DFT results

an antiparallel bilayer of H-WTe2 on ZrS2 in AbC CbC stacking, sites lettered from the bottom, anions in capitals, strained to a common lattice / r2SCAN+rVV10 (remark: not checked against measurements; rough, as the gap is nearly or fully closed) / energy relative to AbC AcA stacking: 83.96 meV per unit cell / interlayer spacing between the facing atomic planes: 3.825 Å / electrostatic potential step (vacuum above minus below): 458.6 mV